rutile titanium dioxide, Tc incorporated on the Ti sublattice (TcTi), spin magnetic moments of 2 and 3 μB in charge states +1 and 0, respectively / HSE06 + one-dimensional multiphonon theory (remark: depends on the cell's size; other routes probably dominate; such values missed their lab check badly, and real capture can be far faster) / direct nonradiative multiphonon electron capture cross section at room temperature, initial charge state +1 1.8e-20 cm² / direct nonradiative multiphonon electron capture cross section at T = 150 K, initial charge state +1 7.9e-21 cm² / direct nonradiative multiphonon electron capture cross section at T = 450 K, initial charge state +1 4.2e-20 cm² / C_n (300 K, direct multiphonon capture, defect charge q = +1 before capture) 2.3e-13 cm³/s / activation energy of the electron capture cross-section near 300 K, charge state +1 0.05 eV
HZO [Pc], interstitial O (O(i)), spin magnetic moments of 1 and 0 μB in charge states +1 and 0, respectively / r2SCAN + one-dimensional multiphonon theory with HSE06 coupling (remark: one charge is never the lowest (negative U); the host also self-traps holes; from an extrapolated curve; depends on where the coupling is taken; such values missed their lab check badly, and real capture can be far faster) / direct NMP hole capture cross section, 300 K, charge state 0 6.1e-18 cm²
m-hafnium oxide, defect pair of an interstitial H atom and Ta incorporated on the Hf sublattice (H(i)–Ta(Hf)), spin magnetic moments of 0 and 1 μB in charge states 0 and -1, respectively / HISS + one-dimensional multiphonon theory with HSE06 coupling (remark: from an extrapolated curve; near or past the s-wave limit, so it only shows fast capture; such values missed their lab check badly, and real capture can be far faster) / direct nonradiative multiphonon electron capture cross section at room temperature, initial charge state 0 2.8e-14 cm²
rhombohedral perovskite lanthanum aluminate, O vacancy (VO), spin magnetic moments of 1 and 0 μB in charge states +1 and 0, respectively / HSE06 + one-dimensional multiphonon theory (remark: such values missed their lab check badly, and real capture can be far faster) / direct nonradiative multiphonon electron capture cross section at room temperature, initial charge state +1 2e-14 cm² / direct nonradiative multiphonon electron capture cross section at T = 150 K, initial charge state +1 2.7e-14 cm² / direct nonradiative multiphonon electron capture cross section at T = 450 K, initial charge state +1 1.9e-14 cm² / C_n (300 K, direct multiphonon capture, defect charge q = +1 before capture) 3.1e-07 cm³/s / activation energy of the electron capture cross-section near 300 K, charge state +1 0.00 eV
IGZO [P2/m], defect pair of the Zn vacancy and Mg incorporated on the Zn sublattice (VZn–MgZn), no cation disorder, net spin moment per supercell 1 μB in charge state +1 and 0 μB in charge state 0 / HSE06 + one-dimensional multiphonon theory (remark: one charge is never the lowest (negative U); other routes probably dominate; such values missed their lab check badly, and real capture can be far faster) / direct nonradiative multiphonon electron capture cross section at room temperature, initial charge state +1 3e-15 cm² / direct nonradiative multiphonon electron capture cross section at T = 150 K, initial charge state +1 6.6e-15 cm² / direct nonradiative multiphonon electron capture cross section at T = 450 K, initial charge state +1 1.8e-15 cm² / C_n (300 K, direct multiphonon capture, defect charge q = +1 before capture) 7e-08 cm³/s / activation energy of the electron capture cross-section near 300 K, charge state +1 -0.03 eV
diamond cubic Si [Fd-3m], Al on Si's site next to interstitial Fe, net spin 4 μB at charge +1 and 3 μB at charge 0 / HSE06 + one-dimensional multiphonon theory (remark: from an extrapolated curve; such values missed their lab check badly, and real capture can be far faster) / direct NMP hole capture cross section, 300 K, charge state 0 1.3e-15 cm² / direct NMP hole capture cross section, 150 K, charge state 0 1.3e-15 cm² / direct NMP hole capture cross section, 450 K, charge state 0 1.2e-15 cm² / hole capture coefficient C_p at room temperature by direct multiphonon capture, initial charge state 0 2e-08 cm³/s / apparent activation energy E_σ for hole capture at charge 0, from the cross-section near 300 K 0.00 eV
cubic indium phosphide [F-43m], Re incorporated on the In sublattice (ReIn), spin magnetic moments of 1 and 0 μB in charge states +1 and 0, respectively / HSE06 + one-dimensional multiphonon theory (remark: from an extrapolated curve; other routes probably dominate; such values missed their lab check badly, and real capture can be far faster) / direct NMP hole capture cross section, 300 K, charge state 0 9e-24 cm² / direct NMP hole capture cross section, 450 K, charge state 0 1e-22 cm² / hole capture coefficient C_p at room temperature by direct multiphonon capture, initial charge state 0 1.3e-16 cm³/s / apparent activation energy E_σ for hole capture at charge 0, from the cross-section near 300 K 0.15 eV
hexagonal La2O3 [P-3m1], Co on La's site, net spin 3 μB at charge -1 and 2 μB at charge -2, in a metastable form at charge -1 / HSE06 + one-dimensional multiphonon theory (remark: it has rearranged away from the named sites; a real capture probably passes through an excited state; such values missed their lab check badly, and real capture can be far faster) / direct nonradiative multiphonon electron capture cross section at room temperature, initial charge state -1 2.2e-17 cm² / direct nonradiative multiphonon electron capture cross section at T = 150 K, initial charge state -1 5.8e-18 cm² / direct nonradiative multiphonon electron capture cross section at T = 450 K, initial charge state -1 4.3e-17 cm² / C_n (300 K, direct multiphonon capture, defect charge q = -1 before capture) 2.5e-10 cm³/s / activation energy of the electron capture cross-section near 300 K, charge state -1 0.05 eV
baddeleyite (zirconia), Tc incorporated on the Zr sublattice (TcZr), spin magnetic moments of 2 and 1 μB in charge states -1 and -2, respectively / HSE06 + one-dimensional multiphonon theory (remark: the spin is unsure; such values missed their lab check badly, and real capture can be far faster) / direct nonradiative multiphonon electron capture cross section at room temperature, initial charge state -1 3.1e-17 cm² / direct nonradiative multiphonon electron capture cross section at T = 150 K, initial charge state -1 9.1e-18 cm² / direct nonradiative multiphonon electron capture cross section at T = 450 K, initial charge state -1 5.1e-17 cm² / C_n (300 K, direct multiphonon capture, defect charge q = -1 before capture) 2.1e-10 cm³/s / activation energy of the electron capture cross-section near 300 K, charge state -1 0.04 eV
wurtzite gallium nitride [P6_3mc], defect pair of interstitial Ga and P incorporated on the N sublattice (Ga(i)–P(N)), spin magnetic moments of 0 and 1 μB in charge states +3 and +2, respectively, metastable in charge state +2 / r2SCAN + one-dimensional multiphonon theory with HSE06 coupling (remark: one charge is never the lowest (negative U); other routes probably dominate; the repulsion is overstated; such values missed their lab check badly, and real capture can be far faster) / direct NMP hole capture cross section, 300 K, charge state +2 6.7e-23 cm²
beta-Ga2O3 [C2/m], Pb on Ga's site, on the Ga site with 6 O neighbours at a mean 2.00 Å, net spin 1 μB at charge 0 and 0 μB at charge -1 / r2SCAN + one-dimensional multiphonon theory with HSE06 coupling (remark: one charge is never the lowest (negative U); such values missed their lab check badly, and real capture can be far faster) / direct nonradiative multiphonon electron capture cross section at room temperature, initial charge state 0 4.9e-14 cm²
3C-silicon carbide [F-43m], Cr incorporated on the Si sublattice (CrSi), spin magnetic moments of 1 and 2 μB in charge states +1 and 0, respectively / HISS + one-dimensional multiphonon theory with HSE06 coupling (remark: other routes probably dominate; such values missed their lab check badly, and real capture can be far faster) / direct NMP hole capture cross section, 300 K, charge state 0 1.5e-22 cm²